[LAK on r2SCAN geometries] amorphous In-Ga-Zn oxide (In:Ga:Zn = 1:2:1), Ga atom (bonded to 5 O; 3.01 Å from the defect) at an O vacancy with one H 2.3 Å away (charge -1; as H on metal; the missing O was bonded to 1 In, 2 Ga and 1 Zn; the metals nearest to the vacant site are Ga at 1.6 Å, In at 1.7 Å, Ga at 2.5 Å, Zn at 2.6 Å and In at 3.7 Å) (remark: such values missed their lab check; a learned potential made the glass; metals trap two of the electrons, and in HSE06 such forms are almost never as stable as charge +1): nuclear quadrupole coupling constant C_Q of ⁷¹Ga = -13.0 MHz
[r2SCAN+rVV10] bare Rh(111), band of the bend of CH bonded to two C and Rh (mixed with the C-C stretch of CH bonded to two C and Rh; the 3rd highest in wavenumber of 6 such; 2 modes per cell) at the reacting site after the step RuCp2 → Ru(C5H5)* + C5H5*, 1.0 nm² cell (remark: such values missed their lab check in r2SCAN+rVV10; the product may have lower forms): harmonic wave number of the lowest-energy mode in the band = 1042 cm⁻¹, upper end of the band's harmonic frequency range = 1052 cm⁻¹
[r2SCAN+rVV10] β-Si3N4(0001) with 6.0 NH2 and 6.0 NH per nm², band of the rock of CH2 bonded to C and Si (mixed with the rock of CH3 bonded to C; one mode per cell) at the reacting site after the step N-H* + Si(nPr)Cl3 → N-Si(nPr)Cl2* + HCl, 1.5 nm² cell (remark: such values missed their lab check in r2SCAN+rVV10; the product may have lower forms): harmonic vibrational wavenumber ν̃ = 813 cm⁻¹
[rev-vdW-DF2] reaction Ir(Me-amd)(CO)2* → Ir(Me-amd)(CO)* + CO* on Ir(111) precovered with 1.9 Me-amd per nm², 1.61 nm² cell, Me-amd: N,N'-dimethylacetamidinate (remark: this method missed its lab check on clean surfaces' barriers): E_TS − E_IS, with the adsorbed reactant as initial state = 0.15 eV, apparent activation energy relative to the gas-phase reactant = -2.96 eV, transition-state destabilization relative to the clean surface, both energies referenced to the gas (positive = less stable) = 0.36 eV
[DFT (r2SCAN)] H at the Σ7 [-111] symmetric tilt boundary with a (321) boundary plane in bcc W, most stable solute configuration, Γ = 1/0.94 atoms/nm²: r_min(H–W) measured from the solute = 1.91 angstrom, QTAIM charge of the H solute = -0.49 e, V_Vor(H solute) = 11.6 Å³
[LAK on r2SCAN geometries] amorphous GaZnO_x (Ga/Zn = 1/1), Ga atom (bonded to 4 O; 3.02 Å from the defect) at interstitial H (charge +1; as a hydroxyl; nearest metals Ga at 2.4 Å, Zn at 2.4 Å, Ga at 3.0 Å, Zn at 3.1 Å and Zn at 3.5 Å) (remark: such values missed their lab check; a learned potential made the glass; the sign means little, as η is near 1): nuclear quadrupole coupling constant C_Q of ⁷¹Ga = -11.9 MHz
[HISS] In dangling bond (backed by two As and one O) with added OH near the interface of Al2O3 on In-terminated InAs(001), 0.5 Å deep in InAs, measured from interface 2, its cation-terminated (001) bottom face adjoining Al2O3 (remark: one site in one model; shallow levels aren't counted; a lower structure may be missing; the passivant also bonds to other atoms): stable charge state across the InAs band gap = 0.00 e
[binary-encounter-Bethe (BEB) theory on G0W0 levels//ωB97X-D3(BJ)] gaseous GeHBr, name: bromogermylene (remark: not checked against measurements): total electron-impact ionization cross section at 10 eV = 0.112 Å², total electron-impact ionization cross section at 12 eV = 0.821 Å², total electron-impact ionization cross section at 15 eV = 2.55 Å², total electron-impact ionization cross section at 20 eV = 4.86 Å², total electron-impact ionization cross section at 30 eV = 7.50 Å², total electron-impact ionization cross section at 50 eV = 8.91 Å²